{"compound": "TaVF(010) slab", "space_group": "Cm, No. 8", "system": "t_film = 4.6 Å", "method": "DFT (LDA)", "γ_surf [J/m^2]": 1.8}
{"compound": "Sn2SSeTe2", "space_group": "P3m1, No. 156", "system": "antimony substituting for tellurium (site 2 of 2), 1 in every 8 substituted", "method": "PBE+D3(BJ)", "substitutional energy [eV]": 0.3}
{"compound": "HfTe2", "space_group": "P-3m1, No. 164", "method": "PBE+D3(BJ)", "volume per atom [Å³ per atom]": 29}
{"compound": "IrRhAl2", "space_group": "P4/mmm", "system": "(110) surface, 6.3 Å film", "method": "PET-MAD-S 1.6 (machine-learned potential)", "γ_surf [J/m^2]": 2.2}
{"compound": "ordered WS0.25Se1.75", "space_group": "P3m1, No. 156", "system": "arsenic substituting for selenium (site 2 of 7), 1 in every 21 substituted", "method": "PBE+D3(BJ)", "unit-cell parameter a [Å]": 3.267, "lattice parameter c [Å]": 25.30, "average nearest-neighbor distance at the 3-coordinate dopant site [Å]": 2.538, "volume change per atom [%]": -0.308}
{"compound": "Al3PAs2(100) slab", "space_group": "I-4m2, No. 119", "system": "t_film = 6.0 Å", "method": "DFT-PBE", "electron affinity (EA) [eV]": 5.1}
{"compound": "WMoGe2Si2", "space_group": "P4mm, No. 99", "method": "DFT-PBE", "remark": "without LO-TO splitting", "maximum zone-center phonon frequency (no LO-TO splitting) [cm⁻¹]": 366}
{"compound": "YTaSi2(010) slab", "space_group": "Pmc21, No. 26", "system": "t_film = 5.3 Å", "method": "MACE-MPA-0 (machine-learned potential)", "γ_surf [J/m^2]": 1.5}
{"compound": "In3PAsSb(010) slab", "space_group": "Cm, No. 8", "system": "t_film = 4.4 Å", "method": "DFT-PBEsol", "γ_surf [J/m^2]": 0.4}
{"compound": "PtAuSn8", "space_group": "C222", "method": "DFT-PBE", "E_form [eV/atom]": -0.2}
{"compound": "GaBP2", "space_group": "Pmc21, No. 26", "method": "DFT-r2SCAN", "hole effective mass (harmonic mean over directions) [mₑ]": 0.318, "Hill-averaged shear modulus GH [GPa]": 92.51, "VRH Young's modulus [GPa]": 220.1}
{"compound": "2H-MoTe2", "space_group": "P63/mmc", "system": "sheet, 1 layer", "expt.": "MoTe2 (P63/mmc): ionisation energy = 4.9 eV ((0001) face, photoemission)", "method": "rev-vdW-DF2", "VBM depth below vacuum [eV]": 5.0}